Simulation summary

- CaScO(BO3) (space group Pnma), evaluated at temperature T = 300 K: r2SCAN frequency ω at which the normalized cumulative κL of 100 nm grains reaches 50% 117 1/cm, frequency ω at which the normalized cumulative κL of 100 nm grains reaches 90% 314 1/cm